Simulation summary

With PBEsol+SOC, we obtain for Te (C2/m) (at 1 GPa) (remark: doubtful: the k-mesh, or the interpolation on it, may be too coarse) an electronic density of states near the Fermi level (within about 0.4 eV) of 0.485 states/eV per atom.

With DFT-PBE, we obtain for chalcopyrite CuGaSe2 (at 2 GPa) a relative volume variation of -3.077 %.

Calculations on BaLaGaO4 (I4mm) (-1.5% uniaxial strain along [001]) with HSE06@PBE yield a calculated VBM–CBM gap of 4.9 eV.

With GFN1-xTB (tight binding), we obtain for ordered Sn0.5Ge0.5 (I2_12_12_1) (-1.6% biaxial strain in the (001) plane) a volume per atom of 28 Å³/atom.